DFT results

compound; system; theory; remark; H_rel (298 K, separated reactants as zero) [kJ mol⁻¹]
an intermediate of the gas-phase ligand exchange Ni(acac)2 + SiCl4 → Ni(acac)Cl + SiCl3OC(CH3)(CHC(CH3)(O)); "triplet, with both the old and the new bonds; acac: acetylacetonate"; r²SCAN-D4//ωB97X-D3(BJ); "not checked against measurements; a ground state's spin is unsure"; -26.6
pre-reaction complex of the gas-phase insertion IrH(CO)4 + SiCl2 → Ir(SiHCl2)(CO)4; singlet; PW6B95-D3(BJ)//ωB97X-D3(BJ); not checked against measurements; -20.7
reactant complex of the gas-phase protolysis Cu(hfac)(vtms) + N2H4 → Cu(NH2NH)(vtms) + Hhfac; "singlet; Hhfac: hexafluoroacetylacetone (enol), hfac: hexafluoroacetylacetonate, vtms: vinyltrimethylsilane, SiC5H12"; ωB97M-V//ωB97X-D3(BJ); not checked against measurements; -59.2
the reactant complex of the gas-phase protolysis HfF4 + (CH3)3CNH2 → Hf((CH3)3CNH)F3 + HF; singlet; PW6B95-D3(BJ)//ωB97X-D3(BJ); not checked against measurements; -109.6
reaction intermediate of WOCl4 + Ga(CH3)3 → WO(CH3)Cl3 + Ga(CH3)2Cl (ligand exchange, gas phase); singlet, with both the old and the new bonds; PW6B95-D3(BJ)//ωB97X-D3(BJ); not checked against measurements; -17.3
the reactant complex of the gas-phase abstraction Ti(N(CH3)2)3Cp + OH → Ti(CH3NCH2)(N(CH3)2)2Cp + H2O; doublet; r²SCAN-D4//ωB97X-D3(BJ); not checked against measurements; -182.4
product complex of the gas-phase ligand exchange Sc(N(CH3)2)3 + Zn(C2H5)2 → Sc(N(CH3)2)2(C2H5) + Zn(N(CH3)2)(C2H5); singlet; ωB97M-V//ωB97X-D3(BJ); not checked against measurements; -125.6
the product complex of the gas-phase ligand exchange MoH2(EtCp)2 + SiH2Cl2 → MoH(EtCp)2Cl + SiH3Cl; singlet; PBE0-D3(BJ)//ωB97X-D3(BJ); not checked against measurements; 1.5
the product complex of the gas-phase silylation Ir(cod)Cp + SiH4 → Ir(SiH3)(cod) + CpH; "singlet; cod: 1,5-cyclooctadiene"; r²SCAN-D4//ωB97X-D3(BJ); not checked against measurements; -10.6
product complex of the gas-phase ligand exchange Rh(hfac)(CO)2 + SiH3N(CH3)2 → Rh(N(CH3)2)(CO)2 + SiH3OC(CF3)(CHC(CF3)(O)); "singlet; hfac: hexafluoroacetylacetonate"; PW6B95-D3(BJ)//ωB97X-D3(BJ); not checked against measurements; -26.0
pre-reaction complex of the gas-phase insertion MoBr4 + SiH2 → Mo(SiH2Br)Br3; triplet; PBE0-D3(BJ)//ωB97X-D3(BJ); not checked against measurements; -119.8
the product complex of the gas-phase ligand exchange MoF5 + BCl3 → MoClF4 + BCl2F; doublet; r²SCAN-D4//ωB97X-D3(BJ); not checked against measurements; -74.4
an intermediate of the gas-phase ligand exchange Sc(CH3)2Cl + Al(CH3)3 → Sc(CH3)3 + Al(CH3)2Cl; singlet, with both the old and the new bonds; PW6B95-D3(BJ)//ωB97X-D3(BJ); not checked against measurements; -141.7
product adduct in the gas-phase ligand-exchange reaction of Al(C2H5)Cl2 with Zn(C2H5)2 to give Al(C2H5)2Cl and Zn(C2H5)Cl; singlet; r²SCAN-D4//ωB97X-D3(BJ); not checked against measurements; -116.2
reactant complex of the gas-phase abstraction Ru(CH2CHCH2)2(cod) + OH → Ru(cyclo[CH2CH2CHCHCH2CHCHCH])(CH2CHCH2)2 + H2O; "doublet; cod: 1,5-cyclooctadiene"; r²SCAN-D4//ωB97X-D3(BJ); not checked against measurements; -6.5
product complex of the gas-phase protolysis Sc(acac)3 + HCl → Sc(acac)2Cl + Hacac; "singlet; Hacac: acetylacetone (enol), acac: acetylacetonate"; PBE0-D3(BJ)//ωB97X-D3(BJ); not checked against measurements; -39.5